Calculated properties

HSE06 run on Al2SbAs (P-4m2), interstitial Ta, an ordered alloy finished: r_min(Ta–Al), charge state q = +2 = 2.78 Å, r_min(Ta–Al), charge state q = +1 = 2.70 Å, r_min(Ta–Al), charge state q = 0 = 2.68 Å